First-principles data

With r²SCAN, we obtain for the Ca₅Pd₂₄Ag₃ (010) surface in Cmm2, no. 35 a surface energy per unit area of 1.4 J/m^2.
With r²SCAN, we obtain for the CaCoNiSi₂ (001) surface in I4̄m2, no. 119 a surface energy per unit area of 1.4 J/m^2.
Calculations on the Gd₇Rh₁₇ (110) surface in P4̄3m, no. 215 with r²SCAN yield a surface energy per unit area of 1.9 J/m^2.
Calculations on the (100) surface of Cs2CuSbO4 in P21/m with r²SCAN yield a surface energy per unit area of 0.3 J/m^2.
With r²SCAN, we obtain for the (010) surface of Cu27Se16 in Pm a surface energy per unit area of 0.3 J/m^2.
Calculations on the (001) surface of Mg2In12Sn10PTe23 in Imm2 with r2SCAN+rVV10 yield a surface energy per unit area of 0.5 J/m^2.
Calculations on the Sr₂₄HfOsW₆N₃₂ (010) surface in P1, no. 1 with r²SCAN (remark: may be polar) yield a surface energy per unit area of 0.9 J/m^2.
Calculations on the Ni₂Zr₂₅Br₄₈ (011̄2) surface in R3m, no. 160 with r2SCAN+rVV10 (remark: may be polar) yield a surface energy per unit area of 0.5 J/m^2.
Calculations on the RhCuGa₂ (110) surface in P2₁, no. 4 with r2SCAN+rVV10 yield a surface energy per unit area of 1.7 J/m^2.
Calculations on the LaIr (110) surface in I4₁md, no. 109 with r²SCAN (remark: perhaps lowered by a distortion) yield a surface energy per unit area of 0.3 J/m^2.
Calculations on the NaNi₂AlO₆ (001) surface in C2/m, no. 12 (nonmagnetic calculation) with r²SCAN (remark: may be polar) yield a surface energy per unit area of 1.1 J/m^2.
With r2SCAN+rVV10, we obtain for the (10-11) surface of α-Na2S2 in P-62m a surface energy per unit area of 0.5 J/m^2.